Simulation summary

crystal; symmetry; system; method; remark; result; experiment
KGeTe3; P-1; (001) surface, 13.0 Å film; N12; -; conduction band minimum below the vacuum level 2.91 eV; -
Sr3CoIrO6; R-3c; neutral Sr-on-Co antisite, 44-atom cell; r2SCAN meta-GGA; doubtful: the run may have ended in a false, metastable or unconverged electronic or spin state; "mean density of states in a window of roughly ±0.4 eV centred on EF 0.376 states/eV per atom; spin polarisation near the Fermi level -69.33 %; total spin magnetic moment of the cell 13 μB; largest atomic spin magnetic moment 2.760 μB"; -
Ti8Co3Ag; No. 123; Cu atom occupying an Ag lattice site, 1 in 4; DFT (PBEsol); -; "mean density of states in a window of roughly ±0.4 eV centred on EF 0.886 states/eV per atom; spin polarisation near the Fermi level 0.36 %; largest atomic spin magnetic moment 0.370 μB"; -
Cd2OSe (110); No. 122; 3.9 Å film; DFT (PBEsol); -; surface formation energy 0.37 J/m^2; -
MgLaNS; No. 26; -; r2SCAN meta-GGA; -; average electron effective mass 0.40 m_0; -
TiSnSSe3; Pm; sheet, 1 layer; rev-vdW-DF2; -; calculated band gap 0.00 eV; -
SrCa2Zn2; No. 139; Ni atom occupying a Zn lattice site, 10% Ni; r2SCAN meta-GGA; -; "unit-cell edge length a 4.926 Å; cell length c 12.81 Å; mean nearest-neighbor distance dNN of the dopant site 2.405 Å; ΔV/V (per-atom volumes) -1.883 %"; -
Sc3In2GaN6; Amm2; -; DFT (PBEsol); -; "unit-cell edge length a 4.516 Å; lattice parameter b 4.520 Å; cell length c 13.43 Å"; -
MgYPt2; No. 225; neutral Pt vacancy, 32-atom cell, from the pure elements; PET-MAD-S 1.6 (machine-learned potential); -; defect formation enthalpy ΔHf 1.39 eV; -
Pb2SSe; P4mm; Cl substituting for S, 1 in 8; DFT (PBEsol); doubtful; ΔE_sub -0.67 eV; -
CuAlSeTe; No. 24; Sb atom occupying a Se lattice site, 1 in 8; DFT (PBEsol); -; "calculated largest gap near EF 0.581 eV; calculated gap between the highest occupied and lowest unoccupied levels 0.000 eV"; -
CoNi3Cu2Al6; No. 38; neutral Cu vacancy (14-fold site), 24-atom cell; MS-PBEl; -; mean density of states in a window of roughly ±0.4 eV centred on EF 0.409 states/eV per atom; -
CdPtRh2O6; Cmmm; F substituting for O (2-fold site), 1 in 24; DFT (PBEsol); -; ΔE_sub -1.02 eV; -
ZrTaSn2Se8; P2/m; sheet, 2 layers; HSE12; -; calculated band gap 0.00 eV; -
AuAgCuIn3 (110); No. 12; 4.7 Å film; GAM; doubtful: it includes the strain energy of another functional's geometry; surface formation energy 0.52 J/m^2; -
CsCaSbBr6 (11-20); No. 149; 3.7 Å film; r2SCAN+SOC; doubtful: it includes the strain energy of another functional's geometry; surface formation energy 0.18 J/m^2; -
Zr4NbCN4; R3m; neutral Zr vacancy (site 4 of 4), 30-atom cell, from the pure elements; DFT (PBEsol); doubtful: it relaxed to a cell whose proportions differ from the given one's by over 8%; defect formation enthalpy ΔHf 5.73 eV; -
Nb3Pd2 (101); No. 139; 11.0 Å film; HSE06 hybrid DFT; -; mean density of states in a window of roughly ±0.2 eV centred on EF 0.684 states/eV per atom; -
Ba2LaTaO6; No. 148; Pd atom occupying a Ta lattice site, 1 in 4; DFT (PBEsol); -; "calculated largest gap near EF 2.158 eV; calculated gap between the highest occupied and lowest unoccupied levels 0.000 eV"; -
ordered Sn0.4375Ge0.125Si0.4375; No. 3; neutral Sn vacancy (site 1 of 5), 32-atom cell; r2SCAN meta-GGA; doubtful: a label or description may not fit the structure that was computed; mean density of states in a window of roughly ±0.4 eV centred on EF 0.167 states/eV per atom; -
YNbSi (001); No. 139; 15.5 Å film; HSE06 hybrid DFT; -; mean density of states in a window of roughly ±0.2 eV centred on EF 0.584 states/eV per atom; -
Cr23C6-type Co23B6; -; -; DFT (PBEsol); -; ΔHf -0.18 eV atom⁻¹; -
CaPtGe; Imm2; (100) surface, 6.5 Å film; r2SCAN+rVV10; -; work function φ 3.75 eV; -
Ti2MoAl; P4/mmm; -; r2SCAN meta-GGA; -; mean atomic volume 16.0 A^3/atom; -
VIr2Zn (110); No. 123; 7.9 Å film; HSE06 hybrid DFT; doubtful: it includes the strain energy of another functional's geometry; surface formation energy 2.61 J/m^2; -
caesium hexachloroosmate(IV); No. 225; -; MACE-MPA-0 (machine-learned potential); -; bulk elastic modulus 8 GPa; -
Ba2SrRu3O9; R-3m; -; DFT-LDA; doubtful: it includes the strain energy of another functional's geometry; energy relative to the composition-weighted average of BaRuO3 and SrRuO3 in their R-3m forms 4.353 meV atom⁻¹; -
SrBi2O6; No. 162; -; DD-r2SCANH; -; "calculated largest gap near EF 3.933 eV; calculated gap between the highest occupied and lowest unoccupied levels 3.933 eV"; optical gap = 2.0 eV (diffuse reflectance)
Ti2Ir2Co2ZnAl; No. 115; neutral Zn on the Al site, 32-atom cell, from the pure elements; BEEF-vdW; doubtful: it includes the strain energy of another functional's geometry; defect formation enthalpy ΔHf 1.22 eV; -
Na2RaAs2; No. 139; Si atom occupying an As lattice site, 1 in 18; r2SCAN+D3(BJ)+SOC; doubtful: it includes the strain energy of another functional's geometry; ΔE_sub 1.91 eV; -
ScInCrF6; No. 5; -; r2SCAN meta-GGA; -; total magnetic moment per atom 0.44 Bohr magnetons per atom; -
Al8C3N4; No. 166; Ta atom occupying an Al lattice site (next to 3 C), 1 in 24; HSE06 hybrid DFT; -; mean density of states in a window of roughly ±0.4 eV centred on EF 0.102 states/eV per atom; -